Simulation summary

Formula & Symmetry & System & Method & Remark & Result \\
\hline
Mg substituting for Ni at the Σ5 (310)[001] symmetric tilt grain boundary in CsCl-type NiAl & - & one solute atom per 0.78 nm² & DFT (r2SCAN) & not checked against measurements; the host has moments that may be an artifact & Rice-Wang change in the work of separation per solute atom (negative if embrittling) (solute at its most stable site on either fracture surface) -1.73 eV; change in the work of separation per area (solute at its most stable site on either fracture surface) -0.36 J/m²; free-surface segregation energy from a substitutional site in bulk NiAl (negative if bound) (solute at its most stable site on either fracture surface) -2.86 eV \\
transfer of OH from adsorbed Mo(OH) to the Mo(321) surface, leaving a Mo adatom & - & - & rev-vdW-DF2 & this method missed its lab check & activation barrier from the adsorbed reactant 0.48 eV \\
amorphous InGaZnO$_4$ generated with a cooling rate of 3 K/ps & - & O atom (bonded to 2 In and 1 Ga; to 2 In, 1 Ga and 1 Zn without the defect; 2.92 Å from the defect) at an O vacancy (charge 0; the missing O was bonded to 3 In; nearest metals In at 1.7 Å, In at 2.1 Å, In at 2.4 Å, Ga at 2.9 Å and Ga at 3.5 Å) & DFT (r2SCAN) & such values missed their lab check; a learned potential made the glass & quadrupole coupling C_Q of ¹⁷O 3.39 MHz; field-gradient asymmetry η 0.04 \\
Si2 W1 & I4/mmm, No. 139 & C11b structure, uniaxial tension along [101], all other stress components relaxed & DFT-PBEsol & not checked against measurements; in r2SCAN an instability sets in before the peak & engineering tensile strain at the peak stress 15 % \\